Calculated properties

With ωB97M-V/SMD//B3LYP-D4, we obtain for the fourth transition state in the aqueous cleavage of the Si-N bond of Si(NHSiH3)(NH2)2-NHSiH3 (a cluster model of silicon nitride) by HF with HCl (3 further explicit waters, etchant at 1 mol/L, its parts already together, associative path; at this point: Si-N breaks) an intrinsic atomic orbital charge on the central Si of 1.86 e and an intrinsic atomic orbital charge on the leaving N of -1.04 e. Calculations on the recoil ejection of GeO from the surface of initially clean asymmetric-dimer Ge(100)-p(2×2) with O added to a coverage of 18.8 × 10¹⁴ atoms/cm² (kick along the outward normal to the group GeO as a whole with ligands that it shared with its neighbours, which has 3 Ge-O and 1 O-Ge bonds to the surface and whose Ge lies 1.11 Å below the highest atom, 1.28 nm² cell at 0 K, one trajectory after a recoil of 18.21 eV, the departing fragment being the kicked atoms with any ligands that hung on them, less any that have broken away) with r2SCAN molecular dynamics yield a force pulling the departing fragment back (at 100.11 fs) of 1.10 eV/Å, a force pulling the departing fragment back (at 134.23 fs) of 1.22 eV/Å and a force pulling the departing fragment back (at 181.9 fs) of 0.67 eV/Å. Calculations on the band of the antisymmetric Hf-O stretch of O bonded to three Hf and Mo (mixed with the antisymmetric Mo-F stretch of F bonded to Hf and Mo; the lower in wavenumber of 2 such; one mode per cell) at the reacting site after the step O-H* + MoF6 → O-MoF5* + HF on (1̄11) facet of monoclinic HfO₂ hydroxylated to 2.3 terminal and 2.3 bridging OH sites per nm² (1.3 nm² cell) with r2SCAN+rVV10 (remark: not checked against measurements; other bonds also changed, which the equation doesn't show; the product may have lower forms; less sure, as it couples to atoms that were held) yield an infrared intensity (per cell, field normal to the surface) of 0.6 km/mol. Calculations on interstitial H at the coherent twin boundary on (111) in InP (F-43m) (a rotation twin, charge +1) with PBEsol on rescaled r2SCAN geometries (VASP) (remark: not checked against measurements; a relaxation didn't converge; uncertain by about 0.005 eV from the potential step across the fault) yield a segregation energy (on the lowest site in the fault, negative if bound, from the side of the polar fault on which the guest's energy is lower) of -0.017 eV and a segregation energy (on the lowest site near the fault, negative if bound, from the side of the polar fault on which the guest's energy is lower) of -0.033 eV. With G0W0@ωB97X-D3(BJ)//ωB97X-D3(BJ), we obtain for gaseous MoCp(NH2)2 (name: diamido(cyclopentadienyl)molybdenum) (remark: not checked against measurements; a ground state's spin is unsure) a binding energy of occupied level 19 (counted from the highest, with levels of like energy grouped) of 15.6 eV, a binding energy of occupied level 20 (counted from the highest, with levels of like energy grouped) of 17.8 eV, a binding energy of occupied level 21 (counted from the highest, with levels of like energy grouped) of 18.3 eV, a binding energy of occupied level 22 (counted from the highest, with levels of like energy grouped) of 22.8 eV, a binding energy of occupied level 23 (counted from the highest, with levels of like energy grouped) of 24.8 eV and a binding energy of occupied level 24 (counted from the highest, with levels of like energy grouped) of 27.2 eV. With RPBE//rev-vdW-DF2, we obtain for C₆H₆* on Ir(100) (remark: the same calculation in rev-vdW-DF2 missed its lab check) an adsorption energy (negative if bound) of -1.42 eV and a formation energy (against CH4(g) and H2(g)) of 5.58 eV. With ωB97X-D3(BJ), we obtain for the post-reactive complex for TaBr₅ + GeH₄ → TaHBr₄ + GeH₃Br (ligand exchange, gas phase) (singlet) a Ge-Br distance (bond that the reaction forms) of 2.34 Å and a Ge-Br Mayer bond order (bond that the reaction forms) of 0.87. Calculations on CoCl₂* → CoCl* + Cl* on Co/Si-terminated CoSi(100) with 8.5 Cl/nm² preadsorbed (1.17 nm² cell) with harmonic transition-state theory on RPBE//rev-vdW-DF2 (remark: the barrier may be too high, as the path starts above the reactants' lowest state; the surface itself rearranges; the layer rearranges into a higher form than its reference, and a lower one may exist; any barrier to entering the layer is left out; only an estimate, as no saddle converged) yield a log10 of the reaction probability per collision from the gas (300 °C, if the layer doesn't block it) of -26.7. With r2SCAN+rVV10//rev-vdW-DF2, we obtain for the reaction Co(EtCp)2* → Co(cyclo[C(CHCH3)CHCHCHCH])(EtCp)* + H* on Si-terminated CoSi2(111) precovered with 8.1 H per nm² (1.49 nm² cell) (remark: the same calculation in rev-vdW-DF2 missed its lab check on clean surfaces' barriers; the layer has a lower arrangement that the search missed) an activation barrier from the adsorbed reactant of 1.24 eV. Calculations on SiGe (F-43m) with Zn on 3.12% of the Si sites (7.3×10²⁰ cm⁻³) (ordered alloy, periodic array of neutral dopants, at the undoped r2SCAN lattice, no spin-orbit coupling) with HSE06 on r2SCAN geometries (remark: not checked against measurements; the band is ill-defined at some k-points; the Fermi level is uncertain) yield a Fermi level below the valence band edge of 0.395 eV and a Fermi level below the conduction band edge of 1.253 eV. With r2SCAN+rVV10, we obtain for the etch step FNO(g) → F (held as an anion, near the surface but with no covalent bond to it) + NO (near the surface, with no covalent bond to it), with none of the surface's bonds parted, where the NO is held as a cation (the first reaction of FNO near the Si-Si back bond of (*Si)2(*SiCl)SiCl) on chlorine-passivated Si(100)-2×1 surface with one chlorine atom on each dimer atom (1.18 nm² cell) (remark: the saddle may be that of another motion) a F-N distance at the transition state (a bond that the reaction breaks) of 1.71 Å. Calculations on a ferroelectric o-phase (Pca21) Hf₀.₅Zr₀.₅O₂ (001) layer between two grounded B-terminated TiB₂ (0001) contacts (8 cation planes thick, ordered alloy, AlB2-type TiB2 strained to fit the film, abrupt single-domain model, polarization counted from cubic fluorite) with r2SCAN+rVV10 (remark: this method missed its lab check; includes any change in the interface's bonding) yield a change in the electron barrier on polarization switching (pointing away from the electrode minus toward it) of -1.01 eV and an effective screening length of -0.066 Å. Calculations on the reaction CH2NCH2* → CH2NCH* + H* on Al/Cu-terminated η2-CuAl(001) (axes b < c < a) with optB88-vdW//rev-vdW-DF2 (remark: not checked against measurements) yield a reaction energy (each species adsorbed separately) of 0.43 eV. With r²SCAN, we obtain for Au_Hf in ordered Hf₀.₅Zr₀.₅O₂ (Pc) (net spin 0 μB at charge +1 and 1 μB at charge 0) (remark: this method missed its lab check) a transition level above valence band (+1/0) of 0.68 eV and a transition level below conduction band (+1/0) of 3.78 eV. With r²SCAN, we obtain for InGaZnO4 (R3m) with F on 1% of the O sites (4.9×10²⁰ cm⁻³) (crystal with Ga and Zn in separate layers, periodic array of neutral dopants, site beside 1 Ga and 3 Zn, at the undoped r2SCAN lattice, site symmetry 3m, no spin-orbit coupling) (remark: not checked against measurements; another form is close in energy, and other methods may prefer it) a number of free electrons per dopant of 1. Calculations on the reaction cyclo[CH₂CH₂CHCHCH₂CHCHCH]* → cyclo[CH₂CHCHCH₂CHCHCHCH]* + H* on Al/Cu-terminated θ-CuAl₂(101) with rev-vdW-DF2 (remark: not checked against measurements; the surface itself rearranges) yield a reaction energy (each species adsorbed separately) of 0.29 eV. With HSE, we obtain for In_Si in O₄SiZr (I4₁/amd) (with the pure elements as reservoirs) (remark: not checked against measurements) a formation energy with Fermi level in mid gap of 6.70 eV, a most stable charge with Fermi level in mid gap of -1 e, a formation energy with Fermi level at valence band top (charge -1) of 9.93 eV and a formation energy with Fermi level at valence band top (charge -3) of 21.89 eV. With r2SCAN on HSE06 geometries, we obtain for C_Si-Cl_C in 4H-CSi (4H polytype, charge 0, spin 1/2, on the hexagonal site of C and the quasi-cubic site of Si, about Cs symmetry, nucleus: C with 4 Si at 1.83 to 1.89 Å, 1.83 Å from the atom with the most spin) (remark: in a test radical the isotropic part was over 25% off the all-electron value) an isotropic ¹³C hyperfine coupling a of 30.8 MHz and an axial ¹³C hyperfine coupling b (A∥ = a + 2b) of 1.97 MHz. Calculations on a Si atom (bonded to 3 C and N; one of 2 alike) of intact adsorbed SiMe3(NHSiMe3) on clean NiSi(010) (Pnma setting, b the shortest axis) (coverage 0.44 per nm²) with PBEsol ΔSCF on r2SCAN+rVV10 geometries (remark: its lab check passed, but had no case like this; the thin slab distorts; the surface is metastable, as it has a lower form; at best metastable, as a reacted form is lower) yield a core-level Si 2p3/2 binding energy (from the Fermi level, calibrated to one measured line) of 101.56 eV and a core-level Si 2p3/2 binding-energy shift (relative to the substrate's own line) of 1.79 eV. Calculations on the band of the symmetric Mo-O stretch of O bonded to C and two Mo (mixed with the symmetric Mo-C stretch of C bonded to three Mo, O and W; one mode per cell) at the reacting site after the step W(CO)6 → W(CO)5* + CO* on bare Mo(110) (1.1 nm² cell) with r2SCAN+rVV10 (remark: such values missed their lab check in r2SCAN+rVV10; the product may have lower forms) yield a harmonic wavenumber of 400 cm-1. With LAK on r2SCAN geometries, we obtain for a Ga atom (with a share of the trapped electrons; neighbours O at 1.91, 1.93 and 1.96 Å; nearest metal Zn at 2.55 Å; 1.65 Å from the defect) at an O vacancy with one H 2.5 Å away (charge -1; as H on metal; the missing O was bonded to 1 Ga and 2 Zn; the metals nearest to the vacant site are Zn at 1.3 Å, Ga at 1.7 Å, Ga at 2.8 Å, Zn at 2.9 Å and Zn at 3.4 Å) in amorphous indium gallium zinc oxide with an atomic ratio of In:Ga:Zn = 1:3:6 (remark: such values missed their lab check; a learned potential made the glass; metals trap two of the electrons, and in HSE06 such forms are almost never as stable as charge +1) a quadrupole coupling C_Q of ⁷¹Ga of -27.2 MHz and a field-gradient asymmetry η of 0.30. Calculations on 2H-MoTe2 (P63/mmc) with Re on 3.12% of the Mo sites (4.1×10²⁰ cm⁻³) (bulk layered crystal, periodic array of neutral dopants, at the undoped r2SCAN+rVV10 lattice, site symmetry mm2, no spin-orbit coupling) with TASK on r2SCAN+rVV10 geometries (remark: not checked against measurements; another form is close in energy, and other methods may prefer it; other states lie between the host-like edges) yield a calculated change in the band gap on doping (between the host-like band edges) of -0.014 eV. With PBEsol on HSE06 geometries, we obtain for a Ga vacancy (charge -2; spin moment 1 μB; 4.2 Å into the GaN from the interface at the N face (000-1) of GaN; nearest its centre are N at 2.1 Å, N at 2.1 Å and N at 2.2 Å) in a stack of Al₂O₃ on (0001)-oriented GaN (remark: atoms' shifts narrowly missed their lab check; one small model of the interface; the glass has partly ordered) an initial-state N 1s binding-energy shift caused by the defect (mean over 2 atoms 2.1 Å from the defect's centre) of -1.77 eV, an initial-state N 1s binding-energy shift caused by the defect (one atom 2.2 Å from the defect's centre, the lower in value of 2 sorts there) of -1.89 eV, an initial-state N 1s binding-energy shift caused by the defect (one atom 2.2 Å from the defect's centre, the higher in value of 2 sorts there) of -0.78 eV, an initial-state Ga 2p binding-energy shift caused by the defect (mean over 4 atoms 3.1 Å from the defect's centre, the 3rd highest in value of 3 sorts there) of -0.95 eV, an initial-state Ga 2p binding-energy shift caused by the defect (mean over 2 atoms 3.1 Å from the defect's centre, the 2nd highest in value of 3 sorts there) of -0.91 eV and an initial-state Ga 2p binding-energy shift caused by the defect (one atom 3.1 Å from the defect's centre, the highest in value of 3 sorts there) of -0.74 eV. With HSE06 (relaxed in HSE06), we obtain for chlorine interstitial defect in a-In-Ga-O, In/Ga = 2/1 (mean over sites, Fermi level at the conduction band minimum, against ½Cl2) (remark: a learned potential made the glass; not checked against measurements) a formation energy (charge -1) of -0.29 eV.